DFT results

| Crystal | Case | Theory | Remark | Result |
|---|---|---|---|---|
| oxygen vacancy (V_O) in the vicinity of the SiO2/GaN(1-100) interface | 2.3 Å deep in the a-SiO2 layer measured from interface 1, bonded to 2 Si | HSE06 | one site in one model; a metastable level; this method missed its lab check | vertical level above valence band of GaN (charge +2 to +1) 3.53 eV; relaxation energy after the vertical transition (charge +2 to +1) 1.63 eV; vertical level above valence band of GaN (charge +1 to +2) 0.39 eV; relaxation energy after the vertical transition (charge +1 to +2) 1.51 eV; mass-weighted displacement ΔQ between the charge states (+2/+1) 2.6 amu^½ Å |
| nitrogen vacancy (V_N) in the vicinity of the Si3N4/GaN(1-100) interface | 1.6 Å deep in GaN, measured from interface 2, 4-fold coordinated by Ga | HSE06 | one site in one model; this method missed its lab check; includes rebonding | vertical level above valence band of GaN (charge +1 to 0) 3.64 eV; relaxation energy after the vertical transition (charge +1 to 0) 0.74 eV; vertical level above valence band of GaN (charge 0 to +1) 2.03 eV; relaxation energy after the vertical transition (charge 0 to +1) 0.87 eV; mass-weighted displacement ΔQ between the charge states (+1/0) 3.9 amu^½ Å |
| Ga vacancy near the interface between HfO2 and GaN(0001) | 3.5-Å depth in GaN relative to interface 1, (0001) (Ga-polar) GaN face adjoining HfO2, bonded to 4 N atoms | HSE06 | one site in one model; a metastable level; the defect moves or rebonds away from this site; includes a wider rearrangement of the stack; this method missed its lab check; includes rebonding | vertical level above valence band of GaN (charge +2 to +1) 3.50 eV; relaxation energy after the vertical transition (charge +2 to +1) 1.14 eV; vertical level above valence band of GaN (charge +1 to +2) 0.59 eV; relaxation energy after the vertical transition (charge +1 to +2) 1.77 eV; mass-weighted displacement ΔQ between the charge states (+2/+1) 9.0 amu^½ Å |